{"formula": "Ge2 O8 Sn1 Zn2", "sg": "C2/m", "xc": "r2SCAN+D3(BJ)-ATM", "direction-averaged optical dielectric constant": 3.845, "n_∞ (orientational average)": 1.961}
{"formula": "H6 Os1 Th1", "sg": "R-3m", "case": "+3% biaxial strain in the (10-10) plane, other dimensions held", "xc": "GGA-PBEsol", "minimum optical phonon frequency ω_min at the Γ point (imaginary modes negative) [cm-1]": 50.90, "direction-averaged optical dielectric constant": 9.455, "n_∞ (orientational average)": 3.075}
{"formula": "ordered Ti0.5Zr0.5MoSi", "sg": "I4mm", "xc": "r2SCAN+SOC", "formation energy from the elements [eV/atom]": -0.58}
{"formula": "Ni5 Ti1", "sg": "Cmmm", "xc": "EAM (force field)", "remark": "without LO-TO splitting", "highest phonon wavenumber at q = 0 (without LO–TO splitting) [cm-1]": 342}
{"formula": "As1 Cd1 Ge1 P1 Sn1", "sg": "P1", "xc": "AM05", "DOS within ~0.4 eV of E_F [states/eV per atom]": 0.130}
{"formula": "Se3 Sr1", "sg": "Pc", "xc": "GGA-PBEsol", "volume per atom [A^3/atom]": 27.3}
{"formula": "Ca1 Cu1 Ga1 Sr1", "sg": "Amm2", "xc": "GGA-PBEsol", "remark": "without LO-TO splitting", "highest phonon wavenumber at q = 0 (without LO–TO splitting) [cm-1]": 201}
{"formula": "SrCd2Sn2", "sg": "I4/mmm", "case": "on the lattice of SrCd2Ge2", "xc": "PBEsol+D3", "calculated band-gap energy [eV]": 0.00}
{"formula": "ordered Cd0.6Hg0.4Se0.4Te0.6", "sg": "R3m", "xc": "GGA-PBEsol", "minimum optical phonon frequency ω_min at the Γ point (imaginary modes negative) [cm-1]": 17.18, "mean phonon thermal conductivity κ_ph at a temperature of 300 K [W m⁻¹ K⁻¹]": 1.419, "lattice contribution to the thermal conductivity normal to the c axis at 300 K [W m⁻¹ K⁻¹]": 1.633, "direction-averaged lattice contribution to the thermal conductivity at 300 K with every element isotopically pure [W m⁻¹ K⁻¹]": 1.426}
{"formula": "ordered Cd0.8Mg0.2S", "sg": "R3m", "xc": "r2SCAN+rVV10", "remark": "doubtful: it includes the strain energy of another functional's geometry", "formation energy from the elements [eV/atom]": -0.98}
{"formula": "AsTaO4", "sg": "Pnc2", "xc": "r2SCAN+D3(BJ)-ATM", "remark": "doubtful: it includes the strain energy of another functional's geometry", "formation energy from the elements [eV/atom]": -2.22}
{"formula": "MgHgTe2", "sg": "I-42d", "case": "at 3 GPa", "xc": "PET-OMAD-S (machine-learned potential)", "remark": "without LO-TO splitting", "highest phonon wavenumber at q = 0 (without LO–TO splitting) [cm-1]": 279}
{"formula": "rhombohedral tungsten(IV) sulfide", "case": "+2.4% uniaxial strain along [11-20]", "xc": "r2SCAN+D3(BJ)", "total energy per atom referenced to zero strain [meV atom⁻¹]": 7.163, "uniaxial stress (+ tensile, − compressive) [GPa]": 5.268}
{"formula": "Ag1 Al1 F6 K1", "sg": "C2", "xc": "optB88-vdW", "remark": "doubtful: it includes the strain energy of another functional's geometry", "formation energy from the elements [eV/atom]": -2.76}
{"formula": "Ca1 Ge1 Mg1", "sg": "F-43m", "xc": "LDA", "electron band mass [mₑ]": 0.36}
{"formula": "Be2Zn3S4Se", "sg": "I-4m2", "xc": "r2SCAN+D4", "remark": "without LO-TO splitting", "highest phonon wavenumber at q = 0 (without LO–TO splitting) [cm-1]": 599}